Calculated properties

[r²SCAN+rVV10] Cd1 Li1 Se3 Tl1 [Cm]: crystallographic density D_x = 5.68 g cm⁻³, signed distance to the hull of all other phases (positive above) = 5 meV atom⁻¹, cohesive energy of the solid = 2.94 eV/atom